According to r2SCAN+U, MnOCl (P2_1/m) has an average volume per atom of 17.4 Å3/atom.

According to DFT-PBE, Pu3Ru2Ag (P4/mmm) has a formation enthalpy of -0.09 eV atom⁻¹.

According to DFT (r2SCAN), KSr2ScSe4 (C2/m) has an average volume per atom of 28.1 Å3/atom.

According to r2SCAN+rVV10, anti-Ruddlesden–Popper Ca4As2O (I4/mmm) has a calculated density of 3.46 g/cm³, a ΔE vs. competing phases of -54 meV atom⁻¹ and a cohesive energy of 4.53 eV atom⁻¹.

According to r2SCAN+rVV10, VNi8Ga (P4/m) has a calculated density of 9.11 g/cm³, a cohesive energy of 4.88 eV atom⁻¹ and a density of states at the Fermi level of 0.955 per eV per atom.

At the DFT (r2SCAN) level, MnTlSb (P4/nmm) shows a formation enthalpy of -0.15 eV atom⁻¹.

At the DFT (r2SCAN) level, NaBiV2O6 (I4mm) shows a net magnetic moment μ of 0.00 Bohr magnetons per atom.

According to r2SCAN+U, K4MgCr2F11 (C2/c) has a calculated energy gap of 1.39 eV.

According to DFT (r2SCAN), ZrNi2Al5 (I4/mmm) has a calculated density of 4.93 g/cm³, a ΔE vs. competing phases of 3 meV atom⁻¹, a cohesive energy of 4.74 eV atom⁻¹ and a density of states at the Fermi level of 0.29 per eV per atom.

According to DFT (r2SCAN), Cr2Se2Br (Pnma) has a calculated density of 5.10 g/cm³, a ΔE vs. competing phases of 49 meV atom⁻¹ and a cohesive energy of 3.51 eV atom⁻¹.

According to DFT-PBE, MnPdGa (P6_3/mmc) has an average volume per atom of 14.8 Å3/atom.

According to DFT (r2SCAN), K3FeO3 (C2/m) has a calculated density of 2.96 g/cm³, a ΔE vs. competing phases of 11 meV atom⁻¹ and a cohesive energy of 3.87 eV atom⁻¹.